Computed values

At the r²SCAN+D4 level, GeSiTe3 [P21/c] (temperature: 300) shows a lattice thermal conductivity in its best direction at 300 K by the Boltzmann equation in r2SCAN of 1.03 W/(m K), a mean lattice thermal conductivity with one isotope of each element at 300 K by the Boltzmann equation in r2SCAN of 0.62 W/(m K), a share of the heat-carrying phonons' scattering that is by four-phonon collisions at 300 K by the Boltzmann equation in r2SCAN of 13.6 %, a free path beyond which half of the heat is carried at 300 K by the Boltzmann equation in r2SCAN of 10.2 nm, a lattice thermal conductivity along a at 300 K by the Boltzmann equation in r2SCAN of 0.58 W/(m K) and a lattice thermal conductivity along b at 300 K by the Boltzmann equation in r2SCAN of 0.42 W/(m K).
According to r2SCAN meta-GGA, alpha-scandium oxyhydroxide [Pnma, no. 62] has a lattice thermal conductivity in its best direction at 300 K by the Boltzmann equation in r2SCAN of 26.34 W/(m K).